First-principles data

Compound & Space group & Case & Method & E_vac − E_VBM [eV] \\
\hline
BeGeAs2 & I-42d & (110) surface, 15.3 Å film & TASK & 5.20 \\
PtHfS4 & No. 12 & 2D sheet, 2L & DFT (LDA) & 5.89 \\
MoWS3Se & No. 12 & 2D sheet, 2L & HSE06+D3(BJ) & 6.02 \\
SnHgS & No. 11 & (010) slab, slab thickness = 11.9 Å & HSEsol & 4.32 \\
CdPbI4 & No. 12 & 2D sheet, 1 monolayer & vdW-DF-cx & 6.15 \\
CaSr2O3 & No. 164 & (10-10) slab, slab thickness = 6.1 Å & r2SCAN+D4 & 3.39 \\
BiSr2RbO5 & No. 71 & (100) slab, slab thickness = 8.5 Å & MS-PBEl & 4.06 \\
Hg2MgSe3 & No. 44 & (100) slab, slab thickness = 4.3 Å & DFT (r2SCAN) & 5.90 \\
MoZrSe4 & No. 8 & 2D sheet, 1 monolayer & optPBE-vdW & 5.99 \\
InAsO4 & No. 141 & (110) slab, slab thickness = 9.7 Å & DFT-PBEsol & 7.94 \\
UK2O4 & No. 139 & (001) slab, slab thickness = 19.8 Å & hybrid DFT (HSE06) & 4.80 \\
SnSr2I6 & No. 12 & 2D sheet, 2L & HLE17 & 7.63 \\